Simulation summary

We ran r2SCAN+SOC on monoclinic SbGa3N3As (Cm, no. 8) and found that its formation energy is 0.05 eV per atom.